According to GGA-PBEsol, a (101) slab of HfPt₂ (t_film ≈ 13 Å, surface ∥ parent {301}_tet, Pd replacing the outermost Pt) has a theoretical band gap of 0.00 eV. According to HSEsol, a neutral Pt-on-Nb antisite (site 2 of 6) in Nb14PtSn (space group Cmmm) (32-atom cell) has an electronic density of states near the Fermi level (within about 0.4 eV) of 0.710 states/eV per atom. At the r2SCAN meta-GGA level, ruthenium replacing niobium in fergusonite LuNbO₄ (space group C2/c, #15) (doped with 25% ruthenium) shows a theoretical electronic gap between occupied and empty levels of 0.490 eV. According to r2SCAN meta-GGA, Ti₂MnRh₂AuAlGa (space group I2₁2₁2₁, #24) has an enthalpy of formation of -0.65 eV/atom. According to SOGGA, a (101̄1) slab of Sc₄HfAl₂ (space group R3̄m, #166) (film thickness 12.3 Å) has a theoretical band gap of 0.00 eV. According to HSE06 hybrid DFT, a (0 1 0) slab of Sr₂AlGeAs (space group P2₁/m, #11) (film thickness 12.8 Å) has an E_vac − E_VBM of 3.46 eV. At the GGA-PBEsol level, a (112̄0) slab of Hf₂TiVN₄ (space group R3̄m, #166) (film thickness 7.7 Å) shows a theoretical band gap of 0.00 eV. According to DFT-LDA, a (1 1 0) slab of bcc Fe (film thickness 5.9 Å) has a net spin moment of 2.14 Bohr magnetons per atom. According to HSE06 hybrid DFT, a (1 0 0) slab of MgLaPt (space group P4/nmm, #129) (film thickness 10.5 Å) (remark: doubtful: it includes the strain energy of another functional's geometry) has a surface energy σ of 0.91 J/m^2. At the HSE06 hybrid DFT level, neutral tin on the selenium site (site 2 of 5) in Pb₃Sn₃SSe₅ (space group P3m1, #156) (36 atoms per supercell, pure elements as reference) (remark: doubtful: it includes the strain energy of another functional's geometry) shows an E_form of 2.56 eV. According to DFT-LDA, a (10-11) film of MgB2 (about 11 Å thick, with Al for the outermost Mg) has a work function φ of 4.59 eV. At the PET-OMat-S (machine-learned potential) level, Pt5NiGeSi2 (space group I-4m2) shows a cell volume per atom of 15.7 Å³/atom. At the GGA-PBEsol level, a neutral missing chromium atom (site 3 of 3) in Ti₃Cr₃CN₅ (space group P3m1, #156) (48-site supercell) (remark: not the ground state) shows an electronic density of states near the Fermi level (within about 0.4 eV) of 0.547 states/eV per atom, a spin polarisation near the Fermi level of 28.24 %, a total spin moment per cell of 15.51 Bohr magnetons and a maximum site-projected spin moment of 1.990 Bohr magnetons. According to GGA-PBEsol, a (112̄0) slab of SrAg₂Te₂ (space group P3̄m1, #164) (film thickness 6.9 Å) has an E_vac − E_VBM of 4.29 eV. At the GGA-PBEsol level, LiBaBiCl₆ (space group P312, #149) shows an enthalpy of formation of -1.73 eV/atom. At the HISS+SOC level, a (1 0 0) slab of Cs₂TlCl₅ (space group I4mm, #107) (film thickness 15.4 Å) shows a theoretical min. direct gap of 4.092 eV. According to GGA-PBEsol, Cd₅Zn₂Se₂Te₅ (space group R3m, #160) has a cell length a of 4.407 Å and a unit cell dimension c of 75.93 Å. At the HISS level, RbLiBr₂ (space group P4/nmm, #129) shows a theoretical min. direct gap of 5.905 eV and a harmonic average of the effective mass of holes over crystal directions of 0.788 mₑ. At the GFN1-xTB (tight binding) level, SiGe₃ (space group I4̄2d, #122) shows a cell volume per atom of 23.7 Å³/atom. According to rSCAN, sulfur replacing tellurium in NaCl-type SnTe (doped with 12.5% sulfur) (remark: doubtful: the cells may differ in a second way, such as a distortion that only some of them made, so their differences needn't come from the stated change) has a theoretical electronic gap between occupied and empty levels of 0.094 eV. According to r2SCAN+rVV10, a (0 1 0) slab of Sn₅S₆ (space group C2/m, #12) (film thickness 5.6 Å) has a theoretical band gap of 0.00 eV. According to PBEsol+U, a (0 0 1) slab of Y₆NiBr₁₀ (space group P1̄, #2) (film thickness 8.3 Å) has a CBM depth below vacuum of 3.46 eV. At the HSE06 hybrid DFT level, a (1 1 0) slab of Mg₂TaN₃ (space group C2/c, #15) (film thickness 14.9 Å) shows a surface energy σ of 1.52 J/m^2. According to DFT-LDA, a (1 0 0) slab of MnAu₃ (space group I4/mmm, #139) (film thickness 8.0 Å) has a spin polarisation near the Fermi level of -32.58 % and a maximum site-projected spin moment of 4.273 Bohr magnetons.